Crystal	Space group	Theory	Result
monoclinic SrV4S7	P21/c	r2SCAN	calculated Eg 0.00 eV
tetragonal C14H4N2O8Zn2	P42/mnm	r²SCAN+rVV10	principal component of the electric field gradient at the zinc site 5.40 ×10²¹ V/m²; η of the EFG at Zn 0.97; modulus of the zinc nuclear quadrupole coupling e²Qq/h 15.9 MHz; Zn NQR frequency ν_NQR (highest line) 4.24 MHz; principal component of the electric field gradient at the nitrogen site -7.05 ×10²¹ V/m²; η of the EFG at N 0.28
Mg3Pd	P63/mmc	r2SCAN	Pd 4d electron count per atom (filled states) 9.7; normalized first moment of the occupied Pd 4d projected density of states about EF -3.28 eV
Pt2SnBi3	Pm	r²SCAN+rVV10	resistivity–mean free path product along the worst axis 37.7 ×10⁻¹⁶ Ω m²
triclinic ZrSe2Br2	P-1	r²SCAN+rVV10	me* (10° from [001]) 1.7 m_0; electron mass 10° off the [1−10] direction 3.0 m_0; electron mass 11° off the [11−1] direction 14 m_0
monoclinic Nb4Zn	C2/m	r2SCAN	closest Nb–Nb contact distance 2.73 Å; closest Zn–Zn contact distance 2.73 Å
tetragonal Co5Zn2GeB2	P4/mbm	r2SCAN	avg. Bader charge (Co) -0.09 e; avg. Bader charge (Zn) 0.55 e; avg. Bader charge (Ge) -0.01 e; avg. Bader charge (B) -0.32 e
Rb3Mo10O30	C2/m	r²SCAN+U	distance between the nearest molybdenum and oxygen atoms 1.68 Å; distance between the nearest rubidium and oxygen atoms 2.80 Å
monoclinic BaV2SiO8	C2/m	r²SCAN with spin–orbit coupling	valence-band spin-splitting energy 0.00 meV; valence-band spin-splitting constant 0.00 eV Å; magnitude of the conduction-band spin splitting 0.00 meV; conduction-band spin-splitting constant α 0.00 eV Å
monoclinic Sr3AuIn	C2/m	r2SCAN	unscreened Drude plasma energy 1.97 eV; minimum Drude plasma frequency over polarization directions 1.43 eV; lowest plasmon energy ħω_pl 9.36 eV; plasmonic figure of merit −ε′/ε″ at 633 nm 0.65; opaque-surface solar absorptance α_sol 40 %; daylight transmission at 10 nm thickness 41 %
tetragonal Rh5Zn2GaB2	P4/mbm	r2SCAN	modulus of the gallium nuclear quadrupole coupling e²Qq/h 11.2 MHz; Ga NQR frequency ν_NQR (highest line) 5.58 MHz; principal component of the electric field gradient at the boron site 0.45 ×10²¹ V/m²; η of the EFG at B 0.49; modulus of the boron nuclear quadrupole coupling e²Qq/h 0.438 MHz; B NQR frequency ν_NQR (highest line) 0.227 MHz
orthorhombic CuMgRhO4	Imma	HSE06	calculated Eg 0.22 eV
orthorhombic NbW2Mo	Immm	r2SCAN	reflectivity (450 nm) 55 %; reflectivity (550 nm) 56 %; reflectivity (633 nm) 59 %; reflectivity (650 nm) 59 %
monoclinic ordered FeTe1.5Se0.5	Pm	r2SCAN	d(log moment)/d(log volume) 0.59; modulus of hydrostatic compression 45.4 GPa
monoclinic Y2Mn3Sb3O14	C2/m	r²SCAN+U	net spin magnetic moment including spin–orbit interaction 4.00 μB per formula unit
hexagonal SrAuSb	P-6m2	r²SCAN+rVV10	C_abs/V of a small sphere in water (400–700 nm) 9.8 μm²/μm³; C_abs/V of a small sphere in water (700–1350 nm) 3.1 μm²/μm³
orthorhombic VW3Mo2	Cmmm	r2SCAN	hyperbolic bandwidth 0.00 eV; mean imaginary part of the interband dielectric function from 800 to 2500 nm 33
monoclinic Y6AlTe5	C2/m	r²SCAN+rVV10	wavelength at the reflectance minimum 420 nm; reflectance at the dip minimum 23 %
tetragonal Sc3Pd2Zn	P4/mmm	r2SCAN	stiffness coefficient c11 158 GPa; stiffness coefficient c12 88.0 GPa; stiffness coefficient c13 75.1 GPa; stiffness coefficient c33 158 GPa; stiffness coefficient c44 45.8 GPa; stiffness coefficient c66 52.6 GPa
orthorhombic Au3In2Ge	Cmc21	r2SCAN	reflectivity (450 nm) 80 %; reflectivity (550 nm) 80 %; reflectivity (633 nm) 81 %; reflectivity (650 nm) 81 %
tetragonal SrGe2P2	P42mc	r2SCAN	avg. Bader charge (Sr) 1.50 e; avg. Bader charge (Ge) 0.33 e; avg. Bader charge (P) -1.08 e
monoclinic NbRhTe2	P21/c	r²SCAN+rVV10	electronic DOS at the Fermi energy 0.32 per eV per atom
orthorhombic Nb12AuAl3	Pmmm	r2SCAN	interband contribution to ε2 at 0.5 eV 140; interband contribution to ε2 at 0.75 eV 68; interband contribution to ε2 at 1 eV 45; interband contribution to ε2 at 1.25 eV 36; interband contribution to ε2 at 1.5 eV 34; interband contribution to ε2 at 2 eV 28
Nb2Co2Au	P4/mbm	r2SCAN	interband contribution to ε2 at 0.5 eV 66; interband contribution to ε2 at 0.75 eV 38; interband contribution to ε2 at 1 eV 35; interband contribution to ε2 at 1.25 eV 33; interband contribution to ε2 at 1.5 eV 26; interband contribution to ε2 at 2 eV 26